Simulation summary

1. ordered Si0.5Ge0.125Sn0.375 in P2, monoclinic: MS2 (remark: doubtful: it includes the strain energy of another functional's geometry) formation energy per atom 0.2 eV per atom
2. Hg2SSe in Amm2: LDA (remark: doubtful: it includes the strain energy of another functional's geometry) formation energy per atom 0.0 eV per atom
3. HfMo2NbW2 in Imm2, orthorhombic: PET-MAD-S 1.6 (machine-learned potential) formation energy per atom -0.1 eV per atom
4. GaInOs2Zn4 in R-3m, rhombohedral: PBEsol (remark: doubtful: it includes the strain energy of another functional's geometry) formation energy per atom 0.4 eV per atom
5. GePd2Pt2Si3 in Pm, monoclinic: PBE formation energy per atom -0.6 eV per atom
6. Co9HoIn2 in P4/mbm, tetragonal: PBE formation energy per atom -0.1 eV per atom
7. Pb3Ge3Si4 in Imm2: r2SCAN (remark: doubtful: it includes the strain energy of another functional's geometry) formation energy per atom 0.3 eV per atom
8. AlGa2InS6 in Cm, monoclinic: PBEsol formation energy per atom -0.7 eV per atom